* Ra3Mg2Sb4 in C2/m, No. 12: r2SCAN+rVV10 Re(ε) at 633 nm 13, imaginary part of the dielectric function at 633 nm 4.1
* SmAlGe in I41md, No. 109: DFT-r2SCAN per-atom electron population of the occupied Ge(4p) states 3.1, occupied Ge 4p band center relative to the Fermi level -3.62 eV
* Rb2RhCl6 in Fm-3m, No. 225: r2SCAN+rVV10 average Rb Bader charge 0.87 e, average Rh Bader charge 1.15 e, average Cl Bader charge -0.48 e
* Ba3BiPu2O9 in P-3m1, No. 164: r2SCAN shifted to the HSE06 gap refractive index n (λ → ∞) 2.27, ε_∞ 5.16, refractive index at a wavelength of 589 nm 2.45, optical birefringence (λ → ∞) 0.013, double refraction for 589 nm light 0.003, threshold energy for direct absorption of 1 per micrometer 2.45 eV
* C13H13F3O2 in P-1: r2SCAN+rVV10 average volume per atom 8.9 Å3/atom
* YScPd in Pnma, No. 62: DFT-r2SCAN average volume per atom 22.9 Å3/atom
* Y4TiRh5 in P4/mmm, No. 123: DFT-r2SCAN Fermi-level DOS projected onto Y 4d orbitals (per eV per Y atom) 0.29, Fermi-level DOS projected onto Ti 3d orbitals (per eV per Ti atom) 1.11, Fermi-level DOS projected onto Rh 4d orbitals (per eV per Rh atom) 0.41
* holmium digallide in P6/mmm, No. 191: DFT-r2SCAN Re(ε) at 633 nm 5.5, imaginary part of the dielectric function at 633 nm 15
* PtRhTe4 in P2/m, No. 10: r2SCAN+rVV10 average volume per atom 24.5 Å3/atom
* CuMgRhO4 in Imma, No. 74: r2SCAN+U per-atom electron population of the occupied Cu(3d) states 9.2, occupied Cu 3d band center relative to the Fermi level -3.85 eV, per-atom electron population of the occupied Rh(4d) states 7.0, occupied Rh 4d band center relative to the Fermi level -3.16 eV, per-atom electron population of the occupied O(2p) states 5.1, occupied O 2p band center relative to the Fermi level -3.93 eV
* C18H32MnN2O8P2 in P-1: r2SCAN+rVV10 electron DOS effective mass 8.3 m_0, conduction band effective density of states N_c at 300 K 6e+20 per cm³, energy offset of the next same-spin conduction band 1.09 eV, separation between E_c↑ and E_c↓ 0.02 eV, m_h* 41 m_0, hole density-of-states effective mass 9.4 m_0
* SrPd6Sn4 in P-6m2, No. 187: DFT-r2SCAN average volume per atom 19.6 Å3/atom
* C2H9GaN2 in Cc, No. 9: r2SCAN+rVV10 hole eff. mass (c direction) 0.65 m_0, m_h* normal to the bc plane 18 m_0
* Hf3Se2 in I4/mmm, No. 139: r2SCAN+rVV10 density of states at the Fermi level 0.30 per eV per atom
* La2In3Sn in Pmm2: DFT-r2SCAN ħω_p (intraband, unscreened) 3.30 eV, lowest bare plasma energy over all polarisations 2.78 eV, lowest volume plasmon energy E_p 11.95 eV, localized surface plasmon resonance quality factor −ε_1/ε_2 at 633 nm 0.07, solar absorptance α_s (opaque) 46 %, fraction of daylight transmitted by a 10-nm-thick film 30 %
* Rb2AgPSe4 in P-1, No. 2: DFT-HSE06 calculated energy band gap 2.34 eV